Compound; Symmetry; Case; Method; Result
SnSSe; -; sheet, +1.2% biaxial strain in its plane; DFT (r2SCAN); "ΔE vs. the undeformed cell 3.059 meV/atom; mean in-plane 2D stress (positive = tensile) 1.044 N/m"
ordered In₀.₂Ga₀.₈As; I-4m2, No. 119; (110) biaxial strain, ε = -2%; SevenNet-l3i5 (machine-learned potential); "ΔE vs. the undeformed cell 5.367 meV/atom; average in-plane normal stress (+ tensile, − compressive) -1.737 GPa"
epsilon-Ag₃Sn; Pmmn, No. 59; (001) biaxial strain, ε = +2.4%; MACE-MPA-0 (machine-learned potential); "ΔE vs. the undeformed cell 4.940 meV/atom; average in-plane normal stress (+ tensile, − compressive) 1.659 GPa"
ordered Zr₀.₅Ti₀.₅Si; P2₁/m, No. 11; under biaxial strain of +1% in the (100) plane, other dimensions fixed; PET-OMat-S (machine-learned potential); "ΔE vs. the undeformed cell 3.336 meV/atom; average in-plane normal stress (+ tensile, − compressive) 3.173 GPa"